Simulation summary

r2SCAN+U run on rutile manganese(II) fluoride finished: max. AM spin splitting = 0.24 eV, average AM spin splitting = 0.058 eV, energy gain of the most stable altermagnetic configuration over the lowest non-altermagnetic one = 5.1 meV per magnetic atom
r2SCAN+U run on R-manganese dioxide finished: max. AM spin splitting = 0.24 eV, average AM spin splitting = 0.028 eV, energy gain of the most stable altermagnetic configuration over the lowest non-altermagnetic one = 7.1 meV per magnetic atom
r2SCAN+U run on rhombohedral BiFeO3 (R3c) finished: max. AM spin splitting = 0.29 eV, average AM spin splitting = 0.052 eV, energy gain of the most stable altermagnetic configuration over the lowest non-altermagnetic one = 58.6 meV per magnetic atom
r2SCAN+rVV10 run on CoMnMoO₆ (P4̄2₁m, No. 113) finished: max. AM spin splitting = 0.31 eV, average AM spin splitting = 0.062 eV, energy gain of the most stable altermagnetic configuration over the lowest non-altermagnetic one = 1.7 meV per magnetic atom
r2SCAN+U run on LiNbO3-type FeScO₃ finished: max. AM spin splitting = 0.14 eV, energy gain of the most stable altermagnetic configuration over the lowest non-altermagnetic one = 53.1 meV per magnetic atom
DFT (r2SCAN) run on SrFeON (I2₁2₁2₁, No. 24) finished: max. AM spin splitting = 0.22 eV, average AM spin splitting = 0.047 eV, energy gain of the most stable altermagnetic configuration over the lowest non-altermagnetic one = 38.6 meV per magnetic atom
r2SCAN+U run on CaFeVO₅ (C2/c, No. 15) finished: max. AM spin splitting = 0.16 eV, average AM spin splitting = 0.027 eV, energy gain of the most stable altermagnetic configuration over the lowest non-altermagnetic one = 0.9 meV per magnetic atom
r2SCAN+U+rVV10 run on Mn2VBr6 (Pnnm) finished: max. AM spin splitting = 0.17 eV, average AM spin splitting = 0.008 eV, energy gain of the most stable altermagnetic configuration over the lowest non-altermagnetic one = 3.6 meV per magnetic atom